Calculated properties

| Crystal | System | Theory | Remark | Reverse barrier (largest rise from a minimum to a saddle) [eV] |
|---|---|---|---|---|
| beta-Si3N4 (0001) surface, 6.0 NH2/nm² + 6.0 NH/nm² | reaction N-H* + Si(nPr)Cl3 → N-Si(nPr)Cl2* + HCl (first ligand exchange), cell cross-section 1.50 nm² parallel to the surface | rev-vdW-DF2//r²SCAN+rVV10 | r2SCAN+rVV10 missed its lab check on barriers; other bonds change too | 1.20 |